DFT results

With TASK, we obtain for the magnesium niobium oxide Mg2NbO3 in C2/m (remark: doubtful: a missing or small moment may come from starting with too little spin, or none) a density of states within about 0.4 eV of the Fermi energy of 0.309 states/eV per atom. Calculations on intermetallic V2RuIrRh8 in C2/m (+3.6% shear, axes [100] and [010]) with r2SCAN yield a density of states within about 0.4 eV of the Fermi energy of 0.890 states/eV per atom, a strain energy Es of 11.72 meV/atom and a shear stress of 7.831 GPa. With optB88-vdW, we obtain for Ga2Al5P4Bi3 in R3m a density of states within about 0.4 eV of the Fermi energy of 0.107 states/eV per atom. Calculations on intermetallic W6Os7 in R-3m with HSE06 yield a density of states within about 0.4 eV of the Fermi energy of 0.639 states/eV per atom. Calculations on intermetallic MnCo5Al6 in Cmmm with PBEsol yield a density of states within about 0.4 eV of the Fermi energy of 0.581 states/eV per atom, an electron spin polarization in an energy window around EF of -39.55 % and a maximum site-projected spin moment of 1.362 Bohr magnetons. Calculations on the titanium niobium carbide TiNbC in R3m with r2SCAN yield a density of states within about 0.4 eV of the Fermi energy of 0.665 states/eV per atom. Calculations on the uranium cobalt sulfide U2CoS5 in C2/c (under biaxial strain of +4.5% in the (001) plane) with MS-PBEl yield a density of states within about 0.4 eV of the Fermi energy of 0.956 states/eV per atom, an electron spin polarization in an energy window around EF of 98.61 % and a maximum site-projected spin moment of 1.894 Bohr magnetons. With r2SCAN, we obtain for Zr3Ni4Ge2Si2 in Immm (+1% biaxial strain in the (010) plane) a density of states within about 0.4 eV of the Fermi energy of 0.383 states/eV per atom, a strain energy Es of 3.114 meV/atom and an average in-plane stress (tensile positive) of 3.272 GPa. Calculations on BaLuP2O8 in P-3m1 (under biaxial strain of +1% in the (0001) plane) with r2SCAN+D4 yield a density of states within about 0.4 eV of the Fermi energy of 0.790 states/eV per atom, a strain energy Es of 1.554 meV/atom and an average in-plane stress (tensile positive) of 1.542 GPa. With LDA, we obtain for WSi2C3 in P3m1 (at 6 GPa) a density of states within about 0.4 eV of the Fermi energy of 0.263 states/eV per atom. Calculations on Ba4TeSI2 in Cmmm with HSE06 yield a density of states within about 0.4 eV of the Fermi energy of 0.358 states/eV per atom. With r2SCAN, we obtain for ordered SrMgZn0.5Hg1.5Si2 in P1 (remark: doubtful) a density of states within about 0.4 eV of the Fermi energy of 0.144 states/eV per atom and an energy measured from that of the Cm ordering with an unlike-pair fraction of 39% of -1.148 meV/atom. Calculations on ZrIr2SiGe in I4mm (-4.5% uniaxial strain along [001]) with SOGGA11 yield a density of states within about 0.4 eV of the Fermi energy of 0.419 states/eV per atom, a strain energy Es of 28.92 meV/atom and an axial stress under uniaxial loading (tensile positive) of -12.59 GPa. With HSE06, we obtain for intermetallic Ru4CoIr7 in C2 (remark: doubtful: a missing or small moment may come from starting with too little spin, or none) a density of states within about 0.4 eV of the Fermi energy of 0.701 states/eV per atom. With N12, we obtain for Y3Sc2SiTe5 in C2/m (under biaxial strain of -1.6% in the (010) plane) a density of states within about 0.4 eV of the Fermi energy of 0.302 states/eV per atom. Calculations on the zirconium cobalt nickel germanide ZrCo5NiGe6 in Cmm2 with r2SCAN yield a density of states within about 0.4 eV of the Fermi energy of 0.666 states/eV per atom, an electron spin polarization in an energy window around EF of -10.50 % and a maximum site-projected spin moment of 1.301 Bohr magnetons. Calculations on CrPt2Cd in P4/mmm (on the lattice of CrPt2Ag) with BEEF-vdW yield a density of states within about 0.4 eV of the Fermi energy of 0.723 states/eV per atom and a maximum site-projected spin moment of 2.412 Bohr magnetons. Calculations on the hafnium chromium phosphide HfCr6P4 in P-6m2 with HSE06 yield a density of states within about 0.4 eV of the Fermi energy of 0.617 states/eV per atom, a VRH shear modulus G of 70.64 GPa, a Hill Young's modulus EH of 193.7 GPa, an elastic constant C11 of 330.1 GPa, an elastic constant C12 of 262.6 GPa and an elastic constant C13 of 181.4 GPa. With HSEsol, we obtain for intermetallic Zr2CrMnCo2 in Cmcm (under biaxial strain of +1.5% in the (100) plane) a density of states within about 0.4 eV of the Fermi energy of 0.368 states/eV per atom, an electron spin polarization in an energy window around EF of 8.51 % and a maximum site-projected spin moment of 3.345 Bohr magnetons. Calculations on Y2PdPtGa4Al8 in I4/mmm with PBEsol yield a density of states within about 0.4 eV of the Fermi energy of 0.237 states/eV per atom. With PBEsol, we obtain for intermetallic RuRh2In3 in I4/mmm (under biaxial strain of +0.75% in the (001) plane) a density of states within about 0.4 eV of the Fermi energy of 0.343 states/eV per atom, a strain energy Es of 1.293 meV/atom and an average in-plane stress (tensile positive) of 1.847 GPa. With r2SCAN, we obtain for the lanthanum antimonide LaSb2 in P4/nmm (remark: doubtful: it relaxed to a cell whose proportions differ from the given one's by over 8%) a density of states within about 0.4 eV of the Fermi energy of 0.747 states/eV per atom. With r2SCAN, we obtain for the calcium chromium oxide Ca2CrO4 in I4/mmm (ISPIN = 1) a density of states within about 0.4 eV of the Fermi energy of 0.460 states/eV per atom. With MS1, we obtain for Y6As2SbBi3 in C2/m (-1.5% uniaxial strain along [100]) a density of states within about 0.4 eV of the Fermi energy of 0.148 states/eV per atom. Calculations on Co3AsO8 in R-3m (at 20 GPa) with PBEsol yield a density of states within about 0.4 eV of the Fermi energy of 0.659 states/eV per atom, an electron spin polarization in an energy window around EF of -66.86 % and a maximum site-projected spin moment of 0.509 Bohr magnetons. With r2SCAN, we obtain for intermetallic Hf4FeGa in P4/mcc a density of states within about 0.4 eV of the Fermi energy of 0.955 states/eV per atom. Calculations on Nb11W in Immm with SOGGA yield a density of states within about 0.4 eV of the Fermi energy of 1.327 states/eV per atom. With r2SCAN, we obtain for intermetallic IrNi3Ag6Al2 in P3m1 a density of states within about 0.4 eV of the Fermi energy of 0.562 states/eV per atom. With HSE06, we obtain for intermetallic FeGa5 in I4/mcm a density of states within about 0.4 eV of the Fermi energy of 0.333 states/eV per atom, an electron spin polarization in an energy window around EF of -32.37 % and a maximum site-projected spin moment of 2.714 Bohr magnetons. With GFN1-xTB (tight binding), we obtain for the zirconium tantalum molybdenum sulfide ZrTaMo2S8 in Pmm2 (under biaxial strain of +2% in the (010) plane) (remark: doubtful: it relaxed to a cell whose proportions differ from the given one's by over 8%) a density of states within about 0.4 eV of the Fermi energy of 0.629 states/eV per atom, a strain energy Es of 7.746 meV/atom and an average in-plane stress (tensile positive) of 3.236 GPa. Calculations on ordered HfTaSe3.5Te0.5 in Pm with HSE06+D3(BJ) yield a density of states within about 0.4 eV of the Fermi energy of 0.290 states/eV per atom. Calculations on Fe7Co3PdNi3 in P4mm with rVV10 yield a density of states within about 0.4 eV of the Fermi energy of 1.043 states/eV per atom, an electron spin polarization in an energy window around EF of -38.52 % and a maximum site-projected spin moment of 2.684 Bohr magnetons.